Na2CaP2O7 (space group P-1), Sb substituting for P (site 2 of 2), 1 in 8 | DFT-HSE06 | a 5.453 angstrom | lattice constant b 7.228 angstrom | lattice constant c 8.960 angstrom | ⟨d_NN⟩ (dopant site, 4-fold coordination) 1.867 angstrom | ΔV_atom/V_atom 2.699 %